DFT results

1. Hf2ZrNbN4 (I-4m2): HSEsol density of states within about 0.2 eV of the Fermi level 0.314 states/eV per atom
2. YAl intermetallic, (001) film, thickness ≈ 11 Å, Si substituted for the outermost Al: HSE06 work function 2.90 eV